hydroxylated (111)-oriented MgO slab with 13.1 bridged OH groups per nm², O atom (in C5H5MgO3; bonded to 2 O) of the adsorbed product of the step O-Mg(C5H5)* + O3 → O-Mg(C5H5O3)* (earlier: MgCp2 binds at O-H and loses Cp as CpH), coverage 1.09 × 10¹⁴ cm⁻²; r²SCAN+rVV10 (remark: the product may have lower forms); shortest bond length O-O 1.44 Å; longest bond length O-O 1.45 Å; height above the adsorbate-free surface's top heavy atom 4.7 Å
dried amorphous SiO2, with strained, exposed Si and 1.4 free OH per nm², O atom (bonded to 2 O) of intact adsorbed O3, coverage 0.69 per nm²; r²SCAN+rVV10 (remark: one small patch, and a learned potential made the glass; the surface is metastable, as it has a lower form); shortest bond length O-O 1.23 Å; longest bond length O-O 1.46 Å; height above the adsorbate-free surface's top heavy atom 1.2 Å